Computed values

SiC (P63mc), recoiling C atom, 4H polytype, on one of the polytype's inequivalent sites, bonded to 4 Si, 192-atom cell at 0 K, kicked along [0.59 -1 0.41 -0.04], 34° from pointing at a bonded neighbour, on a line that passes 0.4 Å from the C atom 3.0 Å ahead, one trajectory after a recoil of 29.7 eV
functional: r²SCAN molecular dynamics
final N_vac(C): 1
final N_vac(Si): 0.00
number of surviving interstitials, off-site atoms and antisites: 1
number of atoms that replaced another atom of the same element: 0.00
final displacement of the primary knock-on atom: 4.3 Å